DFT results

r2SCAN+U gives post-perovskite Mn2O3 (space group #63) an energy of formation of -1.91 eV per atom. In experiments on Mn2O3 (bixbyite, Ia-3), the formation enthalpy is -959 kJ/mol (298 K).

r²SCAN predicts that SrCoN (space group P42/mmc) has an energy of formation of -0.58 eV per atom.

r2SCAN+U gives MnTbO4 (space group #141) an energy of formation of -2.55 eV per atom.

r²SCAN gives IrPbLiF6 (space group #149) an energy of formation of -2.26 eV per atom.

r²SCAN predicts that NbCo2Be (space group Fm-3m) has an energy of formation of -0.18 eV per atom.

r2SCAN+U predicts that PuMnBa2O6 (space group #225) has an energy of formation of -2.98 eV per atom.

r2SCAN+U gives CoF2 (space group #154) an energy of formation of -2.15 eV per atom. Measurements on CoF2 (tetragonal, P42/mnm) find a formation enthalpy of -671.5 kJ/mol (298 K).

r2SCAN+rVV10 predicts that PbICl (space group #216) has an energy of formation of -0.98 eV per atom.